Calculated properties

We ran RPBE on neutral V$_{Ag}$ in sylvanite AgAuTe$_4$ (24-site supercell) and found that its calculated gap between filled and empty levels is 0.000 eV.
We ran DFT (PBE) on rhombohedral Al$_3$GaO$_{12}$Sc$_4$ [R3] (remark: doubtful) and found that its hole mass (harmonic mean over directions) is 1.944 m_e.